| Compound | System | Functional | Remark | Nb 3d5/2 binding energy shift relative to Nb bonded to 5 Cl in gas-phase NbCl₅, with the work function of the adsorbate-free surface added [eV] |
|---|---|---|---|---|
| pristine Rh(111) | Nb atom (in Cl4Nb; bonded to 4 Cl, and to 3 Rh of the surface) of reacted NbCl5 (split into Cl4Nb (on Rh) and Cl (on Rh)), adsorbate coverage of 1.01 per nm² | PBEsol ΔSCF on r2SCAN+rVV10 geometries | not checked against measurements; other products may be lower; less sure for a transition metal in a compound | -4.40 |